Simulation summary

RhAs(011) slab in #62; RPBE; RPBE ΔE$_{ads}$(*H): 0.20 eV
PdAc$_6$I$_{10}$(001) slab in #2; RPBE (remark: relaxed again to a volume 21% larger than its try's); RPBE ΔE$_{ads}$(*H): -0.26 eV
half-Heusler MgNiSb in F-43m, (110) surface; RPBE; RPBE ΔE$_{ads}$(*H): -0.38 eV
Ge2 Nd1 Ni2 in I4/mmm, (103) surface; RPBE; RPBE ΔE$_{ads}$(*H): 0.06 eV; RPBE ΔE$_{ads}$(*N): 0.27 eV; hydrogen adsorption energy minus nitrogen adsorption energy calculated with the RPBE functional: -0.21 eV
Ti$_3$FeMg$_2$N$_6$(311) slab in #12, slab: large; RPBE; RPBE ΔE$_{ads}$(*H): -0.54 eV; ΔE$_{ads}$(OH) at the RPBE level: 0.80 eV; RPBE ΔΔE_ads (H − OH): -1.34 eV
Ta2MoHg in P4/nmm, (001) surface; RPBE; RPBE ΔE$_{ads}$(*H): 0.32 eV; ΔE$_{ads}$(OH) at the RPBE level: 0.65 eV; RPBE ΔΔE_ads (H − OH): -0.33 eV
HgPd$_5$(001) slab in #12, slab: large; RPBE (remark: relaxed again to a volume 12% larger than its try's); RPBE ΔE$_{ads}$(*H): -0.11 eV; RPBE ΔE$_{ads}$(*S): -0.31 eV; hydrogen adsorption energy minus sulfur adsorption energy calculated with the RPBE functional: 0.20 eV
UPt4Au in F-43m, (111) surface; RPBE; RPBE ΔE$_{ads}$(*H): -0.57 eV; RPBE ΔE$_{ads}$(*S): -1.53 eV; hydrogen adsorption energy minus sulfur adsorption energy calculated with the RPBE functional: 0.97 eV
PdPtIn2 in Cmcm, (010) surface, slab: large; RPBE; RPBE ΔE$_{ads}$(*H): 0.04 eV; RPBE ΔE$_{ads}$(*S): -0.31 eV; hydrogen adsorption energy minus sulfur adsorption energy calculated with the RPBE functional: 0.35 eV
Sn$_3$Pt$_2$Zr(001) slab in #115; RPBE; RPBE ΔE$_{ads}$(*H): 0.13 eV
SnPt$_5$CoSc(112) slab in #123; RPBE; RPBE ΔE$_{ads}$(*H): -0.50 eV; ΔE$_{ads}$(OH) at the RPBE level: -0.35 eV; RPBE ΔΔE_ads (H − OH): -0.15 eV
Li6Mg5Ni14Cu4Bi16 in R-3m, (0001) surface; RPBE; RPBE ΔE$_{ads}$(*H): 0.00 eV
NiBa$_4$O$_5$(001) slab in #71; RPBE; RPBE ΔE$_{ads}$(*H): -0.13 eV
Au4Ge3P5 in P1, (100) surface, slab: large; RPBE; RPBE ΔE$_{ads}$(*H): -0.46 eV; RPBE ΔE$_{ads}$(*Cl): -0.38 eV; hydrogen adsorption energy minus chlorine adsorption energy calculated with the RPBE functional: -0.08 eV
RhPd4Ga2Ge in Pbam; RPBE (remark: −0.22 eV on another face); RPBE ΔE$_{ads}$(*H): -0.43 eV
Bi$_3$NiY$_2$La$_2$S(01-18) slab in #160; RPBE; RPBE ΔE$_{ads}$(*H): -0.11 eV
AuNb$_2$(001) slab in #129, slab: large; RPBE; RPBE ΔE$_{ads}$(*H): 0.08 eV; RPBE ΔE$_{ads}$(*Cl): -0.65 eV; hydrogen adsorption energy minus chlorine adsorption energy calculated with the RPBE functional: 0.72 eV
Au$_3$Pt$_{13}$Zr$_4$(001) slab in #25; RPBE; RPBE ΔE$_{ads}$(*H): -0.06 eV; ΔE$_{ads}$(OH) at the RPBE level: 0.81 eV; RPBE ΔΔE_ads (H − OH): -0.87 eV
Cd$_3$Zr$_2$(001) slab in #139, slab: large; RPBE; RPBE ΔE$_{ads}$(*H): 0.31 eV; ΔE$_{ads}$(OH) at the RPBE level: 0.18 eV; RPBE ΔΔE_ads (H − OH): 0.13 eV
TlCd$_8$Ag$_2$La(100) slab in #141, slab: large; RPBE (remark: relaxed again to a volume 9% larger than its try's); RPBE ΔE$_{ads}$(*H): 0.20 eV; ΔE$_{ads}$(CO) at the RPBE level: -0.45 eV; RPBE ΔΔE_ads (H − CO): 0.65 eV
Zn$_6$Ru$_9$GeSb$_8$ in #225; RPBE; RPBE ΔE$_{ads}$(*H): -0.72 eV
IrRhP(210) slab in #62; RPBE; RPBE ΔE$_{ads}$(*H): -0.44 eV; RPBE ΔE$_{ads}$(*S): -1.70 eV; hydrogen adsorption energy minus sulfur adsorption energy calculated with the RPBE functional: 1.26 eV
Al$_4$Ga$_7$AgTi$_4$(111) slab in #71; RPBE; RPBE ΔE$_{ads}$(*H): -0.22 eV
monoclinic MoO$_2$(10-1) slab in #14, slab: large; RPBE; RPBE ΔE$_{ads}$(*H): 0.02 eV
Pd$_3$As(011) slab in #62; RPBE; RPBE ΔE$_{ads}$(*H): -0.17 eV
Pd$_4$CsTe$_2$(010) slab in #65; RPBE (remark: relaxed again to a volume 8% larger than its try's); RPBE ΔE$_{ads}$(*H): 0.18 eV
IrNi(112) slab in #141; RPBE; RPBE ΔE$_{ads}$(*H): -0.45 eV
Sn$_2$AuPd$_5$(112) slab in #123, slab: large; RPBE; RPBE ΔE$_{ads}$(*H): -0.41 eV; RPBE ΔE$_{ads}$(*S): -0.48 eV; hydrogen adsorption energy minus sulfur adsorption energy calculated with the RPBE functional: 0.07 eV
Cu$_{15}$Pt$_8$Li(113) slab in #69; RPBE; RPBE ΔE$_{ads}$(*H): -0.42 eV; ΔE$_{ads}$(OH) at the RPBE level: 0.01 eV; RPBE ΔΔE_ads (H − OH): -0.43 eV
Ru7IrO16 in Immm, (010) surface; RPBE; RPBE ΔE$_{ads}$(*H): -0.98 eV
Zn$_3$Ni$_4$Te(001) slab in #129, slab: large; RPBE; RPBE ΔE$_{ads}$(*H): 0.13 eV; ΔE$_{ads}$(OOH) at the RPBE level: 4.55 eV; RPBE ΔΔE_ads (H − OOH): -4.42 eV
Ni$_3$Si$_2$(100) slab in #63, slab: large; RPBE; RPBE ΔE$_{ads}$(*H): -0.50 eV; RPBE ΔE$_{ads}$(*Cl): -0.98 eV; hydrogen adsorption energy minus chlorine adsorption energy calculated with the RPBE functional: 0.48 eV